Calculated properties

At the r2SCAN+rVV10 level, a single Mo adatom on Cu(100) with Mn in a quarter of its top layer (remark: this method missed its lab check on metal adatoms; functionals disagree on its spin; the added element's arrangement is assumed) shows an Ead, free-atom reference (negative for exothermic adsorption) of -2.942 eV.
At the r2SCAN+rVV10 level, an isolated Ta adatom on Ti(0001) (remark: this method missed its lab check on metal adatoms) shows an Ead, free-atom reference (negative for exothermic adsorption) of -6.001 eV.
According to RPBE, an isolated Rh adatom on H-covered Ru(0001) (1 ML H, fcc sites) (remark: the same calculation in r2SCAN+rVV10 missed its lab check on metal adatoms) has an Ead, free-atom reference (negative for exothermic adsorption) of -3.535 eV.
According to rev-vdW-DF2, a single C adatom on bare TiC(100) (remark: not checked against measurements) has an Ead, free-atom reference (negative for exothermic adsorption) of -6.831 eV.